DFT results

Hg2SnSiP4 [I-4] by GGA-PBEsol -> hole mass (harmonic mean over directions) 0.141 m_e, shear modulus (Hill average) 35.56 GPa, Young's modulus (Hill average) 92.00 GPa, elastic constant C11 106.8 GPa, elastic constant C12 56.90 GPa
Sn<sub>2</sub>Co<sub>2</sub>Sr [I4/mmm] by RPA@r²SCAN -> formation energy -0.20 eV/atom
HgCdSe2 [R3m], on the lattice of HgZnSe2 by r²SCAN (remark: without LO-TO splitting) -> highest zone-center phonon 223 cm-1
CaPdCoP2 [F222] by PBEsol+DMFT -> largest lasting moment of a d shell in the paramagnet 0.666 μB, largest instantaneous moment of a d shell 1.484 μB, mass enhancement of the quasiparticles 1.964